{"formula": "HgZn2Te3", "sg": "Pm", "case": "Al substituting for Zn (site 4 of 4), 1 in 8", "xc": "MS-B86bl", "calculated widest gap in the density of states around EF [eV]": 0.380, "calculated gap between the highest occupied and lowest unoccupied levels [eV]": 0.000}
{"formula": "hafnium zirconium nitride (Hf2Zr2N3)", "sg": "P-1", "case": "neutral N vacancy (next to 2 Hf and 4 Zr), 28 atoms per supercell, pure elements as reference", "xc": "PET-MAD-S 1.6 (machine-learned potential)", "formation energy E_f [eV]": 4.43}